Computed values

r2SCAN+rVV10 gives orthorhombic C4H4N2NiO10V4 (Cmcm, orthorhombic) a Ni atomic magnetic moment μ(Ni) of 1.57 μ_B and a V atomic magnetic moment μ(V) of 0.44 μ_B.
r2SCAN+U gives LuTiO3 perovskite a Ti atomic magnetic moment μ(Ti) of 0.68 μ_B.
r2SCAN+rVV10 predicts that monoclinic K2Ce2HfS6 (C2/m, monoclinic) has a Ce atomic magnetic moment μ(Ce) of 0.99 μ_B.
DFT (r2SCAN) gives tetragonal Li2EuYF8 (I-4, tetragonal) a Eu atomic magnetic moment μ(Eu) of 5.90 μ_B.